Calculated properties

MACE-MPA-0 (machine-learned potential) gives Ba2SrO3 in Immm a bulk modulus of 69 GPa. r²SCAN gives a Cd2HgS2Te(010) slab in Imm2 (thickness t = 12.9 Å) a calculated smallest direct gap of 0.928 eV. r²SCAN+D3(BJ) gives the (10-10) surface of Al3PAs2 in P63mc (10.3 Å film) a calculated smallest direct gap of 2.031 eV. HSE gives a (10-10) film of Ti6NiAs2 (about 12 Å thick (on the ordered crystal's own axes), with Zr for the outermost Ti) a calculated band gap of 0.00 eV. GGA-PBEsol predicts that the (100) surface of Sr2HgAsSb in Cmc21 (6.9 Å film) has a surface energy of 0.70 J/m². r²SCAN predicts that an indium dopant on a palladium site (In_{Pd}) in intermetallic PdGa4Al in I4/mcm (1 in every 4 substituted) has a lattice constant a of 6.409 Å, a lattice constant c of 10.28 Å, a mean distance from the doped site to its 10 nearest neighbours of 2.841 Å and a change in volume per atom of 4.411 %. HSE gives Zn4SnGeO8 in C2/m a calculated widest gap near the Fermi level of 2.977 eV and a calculated gap between filled and empty levels of 2.977 eV. r²SCAN gives a neutral rhodium antisite on the lanthanum site (Rh_{La}) in intermetallic La2Rh3Al in R-3m (supercell size: 24 atoms) a mean outward shift of the defect site's first shell of neighbours of -0.086 Å and a largest shift of a host atom of 0.494 Å.